Simulation summary

r²SCAN gives Ca4GeTe4S in I4 a hole eff. mass (directional harmonic avg.) of 0.678 mₑ, a median of the energy distribution of optical transitions of 4.539 eV and a mixing enthalpy with respect to I4 Ca4GeS5 and I4 Ca4GeTe5 of 24.34 meV/atom.

r²SCAN gives Ba5Se4Te in Immm a hole eff. mass (directional harmonic avg.) of 0.559 mₑ.

r²SCAN gives Cs2K2Zn4SbP3 in Cm a hole eff. mass (directional harmonic avg.) of 0.193 mₑ and a mixing enthalpy with respect to P-3m1 CsKZn2Sb2 and P-3m1 CsKZn2P2 of 28.20 meV/atom.

mTASK gives Ce2SO3 in Pn-3m a hole eff. mass (directional harmonic avg.) of 1.141 mₑ.

r²SCAN gives K3NbO2SeS in Cm a hole eff. mass (directional harmonic avg.) of 1.849 mₑ, a modulus of rigidity (Hill average) of 8.62 GPa, an aggregate Young's modulus Y (VRH) of 21.88 GPa, a Poisson's ratio from the Hill-averaged bulk and shear moduli of 0.270, an aggregate compressional wave velocity VP of 3.244 km/s and a transverse wave speed cT in a polycrystalline solid of 1.821 km/s.

r2SCAN+D4 gives UB2O6 in C2/c (remark: doubtful: differences from other cells or methods may come from unequal k-meshes, smearings or other settings) a hole eff. mass (directional harmonic avg.) of 4.761 mₑ.

rVV10 gives a 2D form of YBr3 (yttrium bromide) in R-3 (2 layers) a hole eff. mass (directional harmonic avg.) of 3.563 mₑ.

r2SCAN+D4 gives CsKAs3 (cesium potassium arsenide) in Fmmm a hole eff. mass (directional harmonic avg.) of 0.493 mₑ.

r²SCAN gives BeZn2STe2 in P6_3mc a hole eff. mass (directional harmonic avg.) of 0.321 mₑ.

GGA-PBEsol predicts that La4YSc3O12 (lanthanum yttrium scandium oxide) in P-1 has a hole eff. mass (directional harmonic avg.) of 1.460 mₑ and a mixing enthalpy with respect to Pnma LaScO3 and Pnma LaYO3 of 11.60 meV/atom.

HSE06+D3(BJ) predicts that GdSI in Pmmn has a hole eff. mass (directional harmonic avg.) of 0.865 mₑ and a highest spin moment of any atom of 7.018 μ_B.

GGA-PBEsol gives AlBiTaNbO8 in P2 a hole eff. mass (directional harmonic avg.) of 0.979 mₑ, a highest phonon frequency at q = 0 for the cell used in the calculation of 784.4 1/cm and a median of the energy distribution of optical transitions of 6.362 eV.

WC gives Cd2Si2P3As in C2 a hole eff. mass (directional harmonic avg.) of 0.221 mₑ.

GGA-PBEsol predicts that Cs2ZnSbH in P2_1/m (remark: doubtful) has a hole eff. mass (directional harmonic avg.) of 0.334 mₑ.

LDA predicts that ScTaO4 in P2/m (remark: doubtful) has a hole eff. mass (directional harmonic avg.) of 2.310 mₑ.

rVV10+SOC predicts that a sheet of UO2F2 in R-3m (3 layers) has a hole eff. mass (directional harmonic avg.) of 4.589 mₑ.

GGA-PBEsol gives K5AuCl4 in C2/m a hole eff. mass (directional harmonic avg.) of 2.001 mₑ, a modulus of rigidity (Hill average) of 8.87 GPa, an aggregate Young's modulus Y (VRH) of 22.64 GPa, a Poisson's ratio from the Hill-averaged bulk and shear moduli of 0.276 and an aggregate compressional wave velocity VP of 3.194 km/s.

r²SCAN predicts that In4As3PS8Se8 in C2 has a hole eff. mass (directional harmonic avg.) of 0.822 mₑ and a mixing enthalpy with respect to C2 InPS2Se2 and C2 InAsS2Se2 of 0.386 meV/atom.

GGA-PBEsol gives Mg2AsP7 in P1 (remark: doubtful: the gap is so narrow that the bands may be inverted) a hole eff. mass (directional harmonic avg.) of 0.312 mₑ.

vdW-DF-cx predicts that ScAg3P2O8 in C2/m has a hole eff. mass (directional harmonic avg.) of 2.507 mₑ.

LDA (VWN) predicts that KNa2P (potassium sodium phosphide) in Fm-3m has a hole eff. mass (directional harmonic avg.) of 0.266 mₑ.

LDA gives RbK2I3 (rubidium potassium iodide) in Immm a hole eff. mass (directional harmonic avg.) of 1.054 mₑ.

r²SCAN gives NaLiTeF6 in P312 a hole eff. mass (directional harmonic avg.) of 1.906 mₑ.

GGA-PBEsol predicts that Ti2Pd2AlSb (titanium palladium aluminum antimonide) in I-42d has a hole eff. mass (directional harmonic avg.) of 1.526 mₑ.